Simulation summary

formula; symmetry; system; functional; remark; result
NH2-terminated α-cristobalite SiO2(101) at 4.9 NH2 nm⁻²; -; etch step (*O)3Si(NH2) + HF(g) + HF(g) → (*O)2SiF(NH2) + *OH + HF(g) (HF breaking the Si-O back bond, with a second HF as the proton's relay), 1.63 nm² supercell; HSE06-D3(BJ)//r2SCAN+rVV10; "not checked against measurements; the surface is metastable, as it has a lower form"; "coadsorption energy E_coads of both reactant molecules (negative = bound) -1.40 eV; reaction energy from separated reactants to separated products 0.46 eV; ΔE_rxn (separated reactants → separated products, best site found) -0.43 eV; reaction energy ΔEr (free reactants to adsorbed products, desorption excluded) -0.13 eV"
diffusion of the pair of substitutional Ti and a vacancy on Si sites along the (211) twin boundary in C11b MoSi2; -; -; r2SCAN; not checked against measurements; "diffusion barrier along [1-20] 2.90 eV; diffusion barrier along [21-5] 3.29 eV; excess migration barrier over bulk for the easiest direction 1.79 eV"
hexagonal gallium mononitride; -; Al–Cd defect pair (Al(Ga)–Cd(Ga)), charge 0, spin 1/2, about Cs symmetry, nucleus: Ga with 4 N at 1.92 to 1.96 Å, 5.16 Å from the atom with the most spin, mean of 2 alike; HSE06; the isotropic part lacks core polarization; "⁶⁹Ga principal hyperfine coupling constant (smallest in magnitude) -8.40 MHz; ⁶⁹Ga principal hyperfine coupling constant (second largest in magnitude) -14.3 MHz; principal value of A(⁶⁹Ga) with the greatest magnitude -15.5 MHz"
hafnium(IV) oxide (HfO2); -; Hf recoil, m-phase (baddeleyite), a < b < c, β = 99°, 7 oxygen neighbours, supercell of 192 atoms at 0 K, launched ~3° off one bond's line, heading into that neighbour, 3° from pointing at a bonded neighbour, angle to c 112°, closest approach of the path line 0.2 Å to the O atom 2.0 Å ahead; r2SCAN molecular dynamics; not checked against measurements; stored energy E_stored of the relaxed displacement damage from a primary knock-on atom of 51.4 eV 13.37 eV
amorphous oxide of In and Ga in the atomic ratio 3:1; -; "O atom (bonded to 3 In and 1 Ga; to 2 In and 1 Ga without the defect; 2.56 Å from the defect) at an O vacancy holding two H (charge +2; as one H on metal and a hydroxyl; the missing O was bonded to 3 In and 1 Ga; nearest metals Ga at 2.0 Å, In at 2.1 Å, In at 2.2 Å, In at 2.4 Å and In at 3.6 Å)"; HSE06 on r2SCAN geometries; "such values missed their lab check; a learned potential made the glass"; C_Q(¹⁷O) 3.10 MHz
Ru substituting for Sc at the coincidence interface of Al3Sc(111) with N-terminated wurtzite AlN(000-1); -; one solute atom per 1.16 nm², matched at 4:13 surface cells, rotated by 13.9°, AlN strained by 3.2% and 3.2%; r2SCAN; "not checked against measurements; an idealized interface, with no sites tried inside the AlN"; min E_seg vs. substitutional solute in bulk Al3Sc (E_seg < 0: segregation favored) -1.27 eV
TiCl4* + SiCl3* → TiCl3* + SiCl4* on Ti5Si3(0001) (Si/Ti termination); -; -; r2SCAN+rVV10//rev-vdW-DF2; "this method puts whole depositions too far uphill; run without spin, with rev-vdW-DF2's change with spin added; the program warned about an electronic state"; energy of reaction with all species adsorbed separately 0.25 eV
Σ = 5 (210) symmetric tilt boundary about [001] in fcc copper decorated with substitutional chlorine; -; 0.14 nm² of boundary per Cl atom, tensile test along the boundary normal at T = 0 K, in-plane lattice constants held fixed, 30-site bicrystal, shortest in-plane dimension 3.6 Å, boundary separation 12 Å; r2SCAN; "not checked against measurements; the boundary with Cl gave way in part first, so it may depend much on the loading steps"; theoretical tensile strength change compared with the solute-free boundary -48.3 %
tungsten hemicarbide (W2C); P-31m; Ge at the W position, rich limits from the elemental reference phases or the onset of spontaneous vacancy formation, neglecting secondary compound phases; RPBE on r2SCAN geometries; not checked against measurements; "dissolution energy of Ge from bulk Ge (W-rich) 2.86 eV; dissolution energy of Ge from bulk Ge (C-rich) 2.81 eV"
bare TiN(100); -; "C atom (in C3H10NSi; bonded to 3 H and Si; one of 3 alike) of the adsorbed product of the step SiMe3(NHSiMe3) → SiMe3* + NHSiMe3*, coverage 0.86 per nm²"; PBEsol ΔSCF on r2SCAN+rVV10 geometries; "not checked against measurements; the program warned about the relaxation's electronic state; the product may have lower forms; the hole is probably overscreened in this small cell; a charge-transfer final state, so the main line may lie higher"; core-level C 1s binding-energy shift (relative to C bonded to 3 H and Si in gaseous SiMe3(NHSiMe3), after adding the adsorbate-free surface's work function) -1.31 eV
the reaction NiCp2(g) + 5/16 (CH3)3CNH2(g) → Ni(s) + 35/16 CpH(g) + 5/16 HCN(g); -; -; ωB97M(2) with measured sublimation enthalpies; the same calculation in ωB97M-V missed its lab check; change in enthalpy on reaction, ΔH, at 298 K 1.31 eV
monoclinic ZrO2; P21/c; Mg on Zr's site next to Nb on Zr's site, in its lowest form at each charge; HSE06; not checked against measurements; "Ω_rel for q = -1 with EF at the valence-band maximum -4.1 Å^3; relaxation volume ΔV_rel of the -1 charge state, Fermi energy at the conduction band edge -3.5 Å^3; dE_f/dε_∥ ((001) biaxial strain, tension positive, charge state -1, EF = E_VBM) 58 meV/%; formation energy strain slope, uniaxial tension ∥ [100], q = -1, EF − E_VBM = 0 -10 meV/%"
Sn_5 on clean β-Si3N4(0001); -; most stable configuration found, no reaction with the surface; PBEsol; "the same calculation in r2SCAN+rVV10 missed its lab check; the surface is metastable, as it has a lower form"; "average adatom–adatom binding energy per atom of the cluster, isolated-adatom reference (positive = attractive) 0.40 eV; binding energy of one atom to the rest of the adsorbed cluster, relative to an isolated adatom (positive if bound) 0.52 eV; splitting energy into 3-atom + 2-atom adsorbed clusters 0.39 eV"
Ni2Al3; P-3m1; Br hopping between interstitial positions, ground state Br_Ni with the Ni atom pushed out, fast direction lying in (001), p(Br2) = 1 bar, infinite dilution, compound formation suppressed; r2SCAN + harmonic transition-state theory; "not checked against measurements; the lowest interstitial has a host atom off its site, which may take a high barrier to reach; one saddle of the network is mostly a move of host atoms, with an assumed prefactor; reaching this path from the most stable site may cost more"; "log10 P (permeability in atoms/m/s, T = 100 °C) -42.6; log10 P (permeability in atoms/m/s, T = 400 °C) -15.8; log10 P (permeability in atoms/m/s, T = 800 °C) -3.3"
zincblende zinc monosulfide; -; P at the S position, charge 0, D2d but nearly Td symmetry, local vibrational mode: the only one, 2-fold degenerate, in a phonon gap; r2SCAN; "the cell may be too small; may depend on the cell's size and k-points"; "squared amplitude of the normalised mass-weighted eigenvector on a nearby S atom (2nd largest value among 4 such atoms) 0.04; fractional contribution of a nearby sulfur atom to the kinetic energy of the mode (3rd highest of 4 such contributions) 0.03; modal KE fraction (nearby S, 4th highest value of 4) 0.03"
abstraction reaction SiCl4 + GeH3 → SiCl3 + GeH3Cl in the gas phase; -; -; transition-state theory with Eckart tunneling on r2SCAN-D4//ωB97X-D3(BJ); -; "log10 rate constant (cm3 molecule-1 s-1, 100 °C, high-P limit) -21.0; log10 rate constant (cm3 molecule-1 s-1, 200 °C, high-P limit) -19.1; log10 rate constant (cm3 molecule-1 s-1, 300 °C, high-P limit) -17.9; log10 rate constant (cm3 molecule-1 s-1, 400 °C, high-P limit) -17.1"
CH3CH(CH2)CH3-covered Al/Cu-terminated η2-CuAl(001) surface (axes b < c < a); -; 1.23 nm² surface supercell; RPBE//rev-vdW-DF2; not checked against measurements; average formation energy per adsorbate with respect to CH4 and H2 gases, 5.7 adsorbates/nm² 4.10 eV
gaseous Hf(NMe2)3(SMe); -; name: tris(dimethylamido)(methanethiolato)hafnium; ωB97X-D3(BJ); -; "net atomic charge of hafnium in the Hirshfeld scheme 0.64 e; Hirshfeld charge of the most electron-rich dimethylamido ligand -0.14 e; most positive Hirshfeld partial charge on a single N(CH3)2 ligand -0.11 e; summed Hirshfeld atomic charges of the MeS ligand -0.24 e"
gas-phase ligand exchange GeH4 + Al(N(CH3)2)3 → GeH3N(CH3)2 + AlH(N(CH3)2)2; -; -; transition-state theory with Eckart tunneling on PBE0-D3(BJ)//ωB97X-D3(BJ); not checked against measurements; "log10 rate constant (cm3 molecule-1 s-1, 100 °C, high-P limit) -20.2; log10 rate constant (cm3 molecule-1 s-1, 200 °C, high-P limit) -18.8; log10 rate constant (cm3 molecule-1 s-1, 300 °C, high-P limit) -17.9; log10 rate constant (cm3 molecule-1 s-1, 400 °C, high-P limit) -17.2"
m-phase HfO2(010) film between TiN(001) contacts; -; "added F atom (bonded to 5 Ti at 2.18 to 2.37 Å; 2.3 Å into the electrode from the electrode's outer plane) at interstitial F (2.3 Å into the electrode from the electrode's outer plane) in a stack"; LAK ΔSCF on r2SCAN geometries; "atoms' shifts narrowly missed their lab check; one small model of the interface; the stack has a lower, rebuilt form; includes a wider rearrangement of the stack; atoms move off their sites"; Fermi-level-referenced F 1s binding energy (calibrated with one measured line) 686.78 eV
HfSSe/ZrS2 heterobilayer (top/bottom) in AbC/CaB stacking, upper layer Se-Hf-S bottom to top; -; atomic planes listed from the bottom, A/B/C for anions, layers strained to share one in-plane unit cell; optB86b-vdW; "not checked against measurements; sensitive to the choice of valence shells"; "total energy referenced to the AbC AbC stacking order 80.59 meV per unit cell; interlayer separation measured between the facing planes of atoms 3.545 angstrom"
[Pt(OH)4(H2O)2](aq) + C6H5N3(aq) = [Pt(C6H5N3)(OH)4(H2O)](aq) + H2O; -; ligand, in any protonation state: benzotriazole; ωB97M-V/SMD//B3LYP-D4 with no outer waters; not checked against measurements, and ωB97M-V/SMD's mean absolute error on binding constants is 9.3 log units; "log10 equilibrium constant (25 °C) 6.7; standard Gibbs free energy of reaction at 25 °C -38.1 kJ mol⁻¹"
O vacancy with added H and F near the interface of Al2O3 on GaN(0001); -; 0.8 Å into amorphous Al2O3 from interface 1 (Ga face, (0001), of GaN); HISS; "one site in one model; shallow levels aren't counted"; "most stable defect charge state with the Fermi energy at the valence-band maximum of GaN 2 e; favored charge state under n-type-limit conditions, EF = EC of GaN 0.00 e"
an SnS-type monolayer of SiGeSeTe (Si and Te above, Ge and Se below); -; in a form that is relaxed from a start with the two planes slid opposite ways, and the metals close together between the chalcogens, on the polar form's lattice; PBEsol; "not checked against measurements; the gap closes, so it's sensitive to the k-mesh"; energy difference ΔE relative to the polar phase -184.71 meV per 4-atom cell
Al(N(CH3)3) adsorbed on Al/Cu-terminated θ-CuAl2(101); -; -; rev-vdW-DF2; this method missed its lab check; ΔE_form (ref. Al(s), CH4(g), NH3(g), H2(g)) 1.49 eV
zincblende SiGe; F-43m; Cr interstitial, an ordered alloy, charge +1, spin 5/2, about Td symmetry, nucleus: Si with 4 Ge at 2.39 to 2.47 Å and 1 Cr at 2.51 Å, 2.51 Å from the atom with the most spin, mean of 4 alike; DD-PBE0 on HSE06 geometries; -; Voronoi spin population of the atom 0.092 electrons
O vacancy near the amorphous SiO2/β-Ga2O3(-201) interface; -; 1.0 Å into the β-Ga2O3 from interface 1, at a site bonded to 3 Ga + 1 Si, Fermi level at the VBM of β-Ga2O3, against O2 molecules; HISS; "one site in one model; not checked against measurements"; "defect formation energy in charge state +1 2.26 eV; defect formation energy in charge state 0 6.47 eV"
luzonite Ga3AlAs4; P-43m; Sc at the Ga position, alloy with ordered site occupancies; HSE06; -; stable dopant charge state q (the only one) 0.00 e
isolated slab with 6 metal-atom layers built from bulk P21/c Hf0.5Zr0.5O2 in the (-111) orientation; -; Hf and Zr in alternate planes, 2×1 cell, bare, doped with 1 Si for Hf per 88 Å² cell, dopants in the outermost cation layer; r2SCAN on r2SCAN+rVV10 geometries; the same calculation in r2SCAN+rVV10 missed its lab check; seg. energy vs. mid-slab position (negative = favourable) -1.261 eV per Si
quartz-type germanium(IV) oxide; -; Al–Si defect pair (Al(Ge)–Si(Ge)), charge +1, spin 1, about C1 symmetry, nucleus: Ge with 4 O at 1.71 to 1.86 Å, 1.86 Å from the atom with the most spin; HSE06; the isotropic part lacks core polarization; "⁷³Ge Fermi contact hyperfine interaction 5.86 MHz; ⁷³Ge dipolar hyperfine constant T (A∥ = a_iso + 2T) 0.18 MHz"
amorphous In-Zn oxide (In:Zn = 1:3); -; Zn atom (bonded to 4 O at 1.96 to 2.04 Å), defect-free, quenched sample 7; HSE06 on r2SCAN geometries; "such values missed their lab check; a learned potential made the glass"; ⁶⁷Zn quadrupolar coupling constant C_Q 15.0 MHz
Si-O cleavage by aqueous HO2⁻ (O-O bond preserved) in a Si(OH)F2-OSi(OH)3 cluster representing SiO2; -; associative pathway, 3 additional explicit waters, etchant concentration 1 mol/L; ωB97M-V/SMD//B3LYP-D4; "this method missed its lab check; in ωB97M-V/SMD it lies below a neighboring minimum, so is no barrier from that side"; TS4 Gibbs energy ΔG referenced to the separate reactants at 25 °C (Si–O bond rupture) -0.7 kJ mol⁻¹